DFT results

[r2SCAN+rVV10] monoclinic Na2CaCu2Ge2Se6 (C2): enthalpy of formation = -0.84 eV atom⁻¹
[r2SCAN] Zr4N5 (C2/m), no spin: atomic volume = 14.2 Å³ per atom
[r2SCAN] monoclinic Sn7OsSi16O48 (P2): calculated bandgap energy = 0.94 eV
[r2SCAN] monoclinic Fe-Sn compound Fe3Sn4 (C2/m): ρ = 8.00 g/cm³, decomposition energy (negative if stable) = 117 meV atom⁻¹, E_coh = 3.75 eV atom⁻¹, density of states at the Fermi energy = 0.48 per eV per atom
[r2SCAN+rVV10] monoclinic Tl(SO4)F(110) (C2/c) (remark: about 1.2 eV less on a face of like energy): semilocal IP = 9.53 eV, semilocal electron affinity χ = E_vac − EC = 7.04 eV
[r2SCAN] orthorhombic CaSiN2 (calcium silicon nitride) (P212121): ion-clamped dielectric constant (r²SCAN) = 4.49
[r2SCAN+rVV10] monoclinic silver gold scandium oxide AgAuSc2O4 (P2/c): compression modulus = 146 GPa
[HSE06] rhombohedral rubidium zinc rhodium selenide RbZn3RhSe5 (R3m): enthalpy of formation = -0.87 eV atom⁻¹
[the study of a defect (r2SCAN+rVV10, against HSE06's band edges)] monoclinic indium aluminum antimonide InAl7Sb8 (C2), interstitial H (H_i): ΔEf of the defect at midgap under optimal growth conditions for its formation = 1.63 eV
[RPBE] trigonal Ni-Cu-In compound NiCuIn3(11-20) (P3m1), slab: large (remark: relaxed again to a volume 10% larger than its try's): RPBE ΔE_ads(*H) = 0.06 eV, RPBE-calculated adsorption energy E_ads for CO = -1.00 eV, E_ads(H) − E_ads(CO) (RPBE) = 1.06 eV
[r2SCAN] tetragonal Ir-Be-Ga-Al compound Ir6BeGa4Al(113) (P4mm): surface formation energy = 1.78 J m⁻²
[r2SCAN] hexagonal hafnium gallium germanide Hf5GaGe3(0001) (P63/mcm): surface formation energy = 1.74 J m⁻²
[r2SCAN] orthorhombic MgSi2O5 (Pnna): enthalpy of formation = -3.00 eV atom⁻¹
[r2SCAN] half-Heusler ScPtSb(110) (remark: on (110), next to Pt and Sc): r2SCAN final-state (FS) energy of H2 split into neighbouring adsorbates = -0.77 eV
[r2SCAN+rVV10] Ti2MoHg (Fm-3m), (110) surface: surface formation energy = 2.18 J m⁻²
[r2SCAN+rVV10] HgAsO3I (R-3): total magnetic moment per atom = 0.00 μB per atom
[r2SCAN] tetragonal thulium titanium germanide TmTiGe (P4/nmm): compression modulus = 98 GPa
[r2SCAN] trigonal platinum copper boride Pt4CuB2(0001) (P-3m1): WF = 5.26 eV
[r2SCAN] SnGe3O6 (R3): modulus of rigidity (G) = 27 GPa, elastic modulus = 67 GPa
[HSE06] orthorhombic ZnO (zinc monoxide) (Pmmn): calculated bandgap energy = 2.56 eV [measured: ZnO (phase not stated): band gap 3.2 eV (probably optical gap)]
[r2SCAN+rVV10] Ba2Gd2O5 (P4mm), (110) surface: surface formation energy = 0.81 J m⁻²
[r2SCAN+rVV10] orthorhombic lutetium cadmium selenide Lu2CdSe4(100) (Pnma): ionization energy = 6.39 eV
[HSE06] triclinic BiAs3O6 (P-1): enthalpy of formation = -1.16 eV atom⁻¹
[r2SCAN+U] FeAl(AsO4)2 (C2/m): modulus of rigidity (G) = 69 GPa, elastic modulus = 171 GPa
[r2SCAN] orthorhombic Zr-Ir-Au compound ZrIrAu(100) (Cmcm): WF = 4.38 eV
[r2SCAN] cubic zinc beryllium sulfide ZnBeS2 (F-43m): total magnetic moment per atom = 0.00 μB per atom
[PBEsol] cubic Ti4Ta7WRe3Al(110) (Fm-3m): surface formation energy = 2.57 J m⁻²
[r2SCAN] Ac8Pd9Se12 (I-42d): ρ = 8.77 g/cm³, decomposition energy (negative if stable) = 137 meV atom⁻¹, E_coh = 4.79 eV atom⁻¹
[r2SCAN+rVV10] tetragonal Cs-Pt-Sn compound Cs4PtSn9 (P4/nmm): atomic volume = 43.5 Å³ per atom
[HSE06] tetragonal LiSc2HfTiN5 (P41): calculated smallest direct gap = 1.98 eV, ρ = 6.06 g/cm³, decomposition energy (negative if stable) = 29 meV atom⁻¹
[r2SCAN] orthorhombic scandium hafnium palladium silicide ScHf5Pd16Si7 (Pmm2): enthalpy of formation = -0.82 eV atom⁻¹
[r2SCAN] tetragonal Be2PoTe (P-4m2): total magnetic moment per atom = 0.00 μB per atom